## low-cristobalite SiO$_{2}$(101) (single-silanol coverage: 4.9 nm⁻²), band of the O-H stretch of weakly hydrogen-bonded OH bonded to Si (the higher in wavenumber of 2 such; 4 modes per cell), lateral cell size 1.6 nm²
HSE06-D3(BJ) results
remark: not checked against measurements
infrared intensity (per cell, field normal to the surface): 22 km/mol